compound & system & functional & remark & +6/0 CTL referenced to the VBM of amorphous InGaZnO$_{4}$ [eV] \\
\hline
O-deficient site (V_O) with added S close to the a-SiO$_{2}$/a-InGaZnO$_{4}$ interface & a-InGaZnO$_{4}$ side of interface 1, d = 1.3 Å & DFT (r2SCAN) & one site in one model; the glass itself may hold the carrier; the passivant doesn't stay bonded at the defect; includes a wider rearrangement of the stack; an unsure charge correction; its depth differs with its charge; the same calculation in HSE06 missed its lab check & 1.11 \\